compound & case & theory & remark & activation energy of the vacancy hop relative to Zr's own (barrier difference less binding) [eV] \\
\hline
Ge atom occupying an Zr site in amorphous Zr41Si11N48 & site average & RPBE on r²SCAN geometries & not checked against measurements; a learned potential made the glass; other atoms move most in some hops; some hops differ from the host atom's; sites were chosen for an easy hop of the host's atom & -1.25 \\
Ti atom occupying an Zr site in amorphous Ru50Zr50 & site average & r2SCAN & this method missed its lab check; a learned potential made the glass; only 1 site gave a value; sites were chosen for an easy hop of the host's atom & 0.23 \\